formula; case; functional; remark; result
gaseous Y(iPr-fmd)3; name: tris(N,N'-diisopropylformamidinato)yttrium; B2GP-PLYP-D3(BJ)//ωB97X-D3(BJ); not checked against measurements; "vertical ionization energy 7.28 eV; adiabatic ionization potential 6.89 eV"
gaseous AlCl(NiPr2); name: chloro(diisopropylamido)aluminium; CCSD(T)//ωB97X-D3(BJ); not checked against measurements; "vertical ionization energy 7.77 eV; adiabatic ionization potential 6.25 eV; EA_vert 1.27 eV; electron affinity (adiabatic) 1.77 eV; E(neutral) − E(anion) at the anion's equilibrium geometry 2.21 eV"
gaseous MgCpCl; name: chloro(cyclopentadienyl)magnesium; CCSD(T)//ωB97X-D3(BJ); not checked against measurements; "vertical ionization energy 9.31 eV; adiabatic ionization potential 8.86 eV; electron affinity (adiabatic) 0.30 eV; E(neutral) − E(anion) at the anion's equilibrium geometry 1.16 eV"
gaseous Pd(OH)(hfac); name: (hexafluoroacetylacetonato)(hydroxo)palladium; B2GP-PLYP-D3(BJ)//ωB97X-D3(BJ); not checked against measurements; "vertical ionization energy 9.71 eV; adiabatic ionization potential 9.46 eV; EA_vert 2.38 eV; electron affinity (adiabatic) 2.87 eV"
gaseous Mg(EtCp)(OH); name: (ethylcyclopentadienyl)(hydroxo)magnesium; CCSD(T)//ωB97X-D3(BJ); not checked against measurements; "vertical ionization energy 8.56 eV; adiabatic ionization potential 8.17 eV"
gaseous AsH2(NiPr2); name: (diisopropylamino)arsine; r²SCAN-D4//ωB97X-D3(BJ); not checked against measurements; vertical ionization energy 7.61 eV
gaseous Cr(CO)4(SMe2); name: tetracarbonyl(dimethyl sulfide)chromium; ωB97M-V//ωB97X-D3(BJ); "not checked against measurements; the double hybrid and the other functionals disagree"; vertical ionization energy 7.07 eV
gaseous Se(NEt2)(OH); name: (diethylamido)(hydroxo)selenium; PBE0-D3(BJ)//ωB97X-D3(BJ); not checked against measurements; "vertical ionization energy 8.31 eV; electron affinity (adiabatic) 0.34 eV; E(neutral) − E(anion) at the anion's equilibrium geometry 2.00 eV"
gaseous GaMe2Ph; name: dimethyl(phenyl)gallium; CCSD(T)//ωB97X-D3(BJ); not checked against measurements; "vertical ionization energy 9.15 eV; adiabatic ionization potential 8.61 eV; electron affinity (adiabatic) 0.14 eV; E(neutral) − E(anion) at the anion's equilibrium geometry 0.87 eV"
gaseous As(NHMe)3; name: tris(methylamino)arsine; PBE0-D3(BJ)//ωB97X-D3(BJ); not checked against measurements; "vertical ionization energy 7.90 eV; adiabatic ionization potential 7.38 eV"
gaseous Cr(OAc)3; name: tris(acetato)chromium; PBE0-D3(BJ)//ωB97X-D3(BJ); not checked against measurements; "vertical ionization energy 9.41 eV; adiabatic ionization potential 8.72 eV; electron affinity (adiabatic) 1.39 eV; E(neutral) − E(anion) at the anion's equilibrium geometry 3.24 eV"
gaseous BMe2(CH2Ph); name: (benzyl)dimethylborane; B2GP-PLYP-D3(BJ)//ωB97X-D3(BJ); -; "vertical ionization energy 8.57 eV; adiabatic ionization potential 8.29 eV"